First-principles data

Hf2WTiC4(11-20) surface in R3m, film 6.3 angstroms in thickness by LDA (remark: doubtful: it includes the strain energy of another functional's geometry) → surface energy 3.71 J/m²
SrScSn(100) surface in P4/nmm, film 4.8 angstroms in thickness by PET-OMAD-S (machine-learned potential) → surface energy 0.74 J/m²
NbRh3 in Pm-3m, (111) surface, 8.9 Å film by SevenNet-l3i5 (machine-learned potential) → surface energy 1.65 J/m²
CsICl6(11-20) surface in R-3m, film 5.0 angstroms in thickness by HSE06 → surface energy 0.02 J/m²
SrCuGaN(100) surface in P4/nmm, film 15.0 angstroms in thickness by r2SCAN → surface energy 1.04 J/m²
CrCoP(010) surface in Pnma, film 3.5 angstroms in thickness by PET-OMat-S (machine-learned potential) → surface energy 2.39 J/m²
AuAl(001) surface in P4/nmm, film 10.5 angstroms in thickness by LDA (remark: doubtful: it includes the strain energy of another functional's geometry) → surface energy 1.09 J/m²
NaLi2CrO4 in I-42m, (100) surface, 5.0 Å film by HSE06 (remark: doubtful: it includes the strain energy of another functional's geometry) → surface energy 0.58 J/m²
ScZrRuIn(110) surface in P4mm, film 9.1 angstroms in thickness by r²SCAN+SOC (remark: doubtful: it includes the strain energy of another functional's geometry) → surface energy 1.59 J/m²
YSeF(100) surface in P4/nmm, film 11.5 angstroms in thickness by r2SCAN → surface energy 0.81 J/m²
MgZr in P4/nmm, (101) surface, 8.7 Å film by PBEsol → surface energy 1.37 J/m²
CaY2O2(100) surface in I4/mmm, film 7.8 angstroms in thickness by LDA (remark: doubtful: it includes the strain energy of another functional's geometry) → surface energy 0.89 J/m²
CuZn8 in I4/mmm, (110) surface, 11.4 Å film by PET-MAD-S 1.6 (machine-learned potential) → surface energy 1.07 J/m²
Ga2SeTe2(010) surface in Cc, film 7.0 angstroms in thickness by r2SCAN → surface energy 0.50 J/m²
ZrRh2(100) surface in Pnma, film 8.3 angstroms in thickness by HSEsol (remark: doubtful: it includes the strain energy of another functional's geometry) → surface energy 2.36 J/m²
CoCuIn3 in P3m1, (11-20) surface, 4.4 Å film by HSE06 (remark: doubtful: it includes the strain energy of another functional's geometry) → surface energy 0.96 J/m²
Y3GeTe2(010) surface in C2/m, film 6.3 angstroms in thickness by r2SCAN → surface energy 1.41 J/m²
Li2PbF6(11-20) surface in P-31m, film 5.0 angstroms in thickness by PBEsol → surface energy 0.44 J/m²
RhNbO4(010) surface in P2/c, film 17.1 angstroms in thickness by r2SCAN → surface energy 1.61 J/m²
V8W in I4/mmm, (101) surface, 5.7 Å film by r2SCAN → surface energy 2.95 J/m²
TaMo(110) surface in Pmmm, film 11.7 angstroms in thickness by BEEF-vdW (remark: doubtful: it includes the strain energy of another functional's geometry) → surface energy 3.05 J/m²
HfZr3Pd2 in P4mm, (110) surface, 9.3 Å film by MS-PBEl (remark: doubtful: it includes the strain energy of another functional's geometry) → surface energy 1.78 J/m²
Nb4Mo(100) surface in I4/m, film 10.9 angstroms in thickness by HISS (remark: doubtful: it includes the strain energy of another functional's geometry) → surface energy 2.91 J/m²
RuNi8(101) surface in I4/mmm, film 12.7 angstroms in thickness by PET-OMat-S (machine-learned potential) → surface energy 2.38 J/m²